{"formula": "H/Si(100)-(2×1) at 1 ML coverage (one H on each dimerized Si)", "case": "band of the rock of CH3 bonded to Si (the highest in wavenumber of 3 such; 3 modes per cell) at the reacting site after the step Si-H* + SiMe3(NMe2) → Si-SiMe3* + HNMe2, 1.2 nm² cell", "xc": "r²SCAN+rVV10", "remark": "not checked against measurements; this method's intensities are noisy on Si and Ge, and weak ones by twofold or more; the product may have lower forms", "absolute IR intensity A per cell (E-field perpendicular to the surface) [km/mol]": 73}
{"formula": "α-quartz SiO2(0001) with 9.7 F per nm²", "case": "band of the Si-F stretch of F bonded to Si (the higher in wavenumber of 2 such; one mode per cell), 1.4 nm² cell", "xc": "r²SCAN+rVV10", "remark": "not checked against measurements", "absolute IR intensity A per cell (E-field perpendicular to the surface) [km/mol]": 490}